{"formula": "alpha-trisilicon tetranitride", "case": "B substitutional on Si (site 2 of 2), 1 in 12", "xc": "DFT-LDA", "ΔE_sub [eV]": 2.7}
{"formula": "monoclinic Cd5STe4", "sg": "Cm", "case": "P substitutional on Te (site 1 of 4), 1 in 12", "xc": "PET-OMat-S+D3(BJ) (machine-learned potential)", "ΔE_sub [eV]": 1.1}
{"formula": "trigonal Hf2ZrBC2", "sg": "P3m1", "case": "Ta substitutional on Zr, 1 in 4", "xc": "GGA-PBE", "ΔE_sub [eV]": -0.2}
{"formula": "MoVS2Se2", "sg": "P3m1", "case": "Sb substituting for Se (next to 3 Mo), 1 in 8", "xc": "SevenNet-l3i5 (machine-learned potential)", "remark": "doubtful: it includes the strain energy of another functional's geometry", "ΔE_sub [eV]": 1.2}